Crystal	Case	Method	Remark	Result
gallium zinc oxide (amorphous, 1 Ga per 2 Zn)	O atom (bonded to 4 Zn; 2.70 Å from the defect) at an O vacancy holding one H (charge +1; as H on metal; the missing O was bonded to 1 Ga and 3 Zn; nearest metals Zn at 1.7 Å, Zn at 2.3 Å, Zn at 2.5 Å, Zn at 2.6 Å and Ga at 3.3 Å)	LAK on r2SCAN geometries	such values missed their lab check; a learned potential made the glass; includes a lasting rearrangement of the glass	¹⁷O quadrupolar coupling constant C_Q 3.45 MHz
amorphous multicomponent oxide with In, Ga and Zn cations in a mole ratio of 2:1:3	O atom (bonded to 2 In and 2 Zn; 3.16 Å from the defect) at interstitial H (charge -1; as a hydroxyl; nearest metals Zn at 2.4 Å, Ga at 2.4 Å, Zn at 2.4 Å, Zn at 2.7 Å and Ga at 3.1 Å)	LAK on r2SCAN geometries	such values missed their lab check; a learned potential made the glass; it may ionize in a larger cell; metals trap two of the electrons, and in HSE06 such forms are almost never as stable as charge +1	¹⁷O quadrupolar coupling constant C_Q 1.38 MHz
amorphous In-Ga oxide (In:Ga = 2:1)	O atom (bonded to 3 In; 3.66 Å from the defect) at interstitial H (charge +1; as a hydroxyl; nearest metals In at 2.5 Å, In at 2.6 Å, In at 2.7 Å, In at 2.7 Å and Ga at 3.2 Å)	HSE06 on r2SCAN geometries	such values missed their lab check; a learned potential made the glass	¹⁷O quadrupolar coupling constant C_Q 5.49 MHz
amorphous Ga-Zn oxide (Ga:Zn = 2:1)	O atom (bonded to 2 Ga and 1 Zn; 3.40 Å from the defect) at interstitial H (charge +1; as a hydroxyl; nearest metals Zn at 2.4 Å, Ga at 2.4 Å, Ga at 2.6 Å, Zn at 2.6 Å and Ga at 2.8 Å)	r2SCAN	such values missed their lab check; a learned potential made the glass; includes a lasting rearrangement of the glass	¹⁷O quadrupolar coupling constant C_Q 5.02 MHz; asymmetry η_Q of the quadrupole coupling tensor 0.54
indium gallium oxide (amorphous, 1 In per 2 Ga)	O atom (bonded to 4 Ga at 1.95 to 2.12 Å), sample 5, generated by quenching, no defect introduced	r2SCAN	such values missed their lab check; a learned potential made the glass; the sign means little, as η is near 1	¹⁷O quadrupolar coupling constant C_Q -2.83 MHz; asymmetry η_Q of the quadrupole coupling tensor 0.95
amorphous multicomponent oxide with In, Ga and Zn cations in a mole ratio of 1:4:1	O atom (neighbours Ga at 1.84 Å (which has 4 O), Ga at 1.89 Å (5 O), Ga at 2.22 Å (5 O); 3.43 Å from the defect) at an O vacancy (charge 0; the missing O was bonded to 3 Ga; nearest metals Ga at 1.5 Å, Ga at 1.6 Å, Ga at 2.6 Å, Ga at 3.5 Å and Zn at 3.5 Å)	HSE06 on r2SCAN geometries	such values missed their lab check; a learned potential made the glass	¹⁷O quadrupolar coupling constant C_Q 5.24 MHz; asymmetry η_Q of the quadrupole coupling tensor 0.60
indium zinc oxide (amorphous, 1 In per 1 Zn)	O atom (bonded to 3 In at 2.08 to 2.15 Å), sample 6, generated by quenching, no defect introduced	r2SCAN	such values missed their lab check; a learned potential made the glass	¹⁷O quadrupolar coupling constant C_Q 5.37 MHz; asymmetry η_Q of the quadrupole coupling tensor 0.33
indium gallium oxide (amorphous, 1 In per 1 Ga)	O atom (bonded to 2 In and 1 Ga; 3.90 Å from the defect) at an O vacancy holding one H (charge -1; as H on metal; the missing O was bonded to 2 In and 2 Ga; nearest metals Ga at 2.3 Å, In at 2.3 Å, Ga at 2.5 Å, In at 2.7 Å and Ga at 2.8 Å)	LAK on r2SCAN geometries	such values missed their lab check; a learned potential made the glass; it may ionize in a larger cell; metals trap two of the electrons, and in HSE06 such forms are almost never as stable as charge +1	¹⁷O quadrupolar coupling constant C_Q 5.72 MHz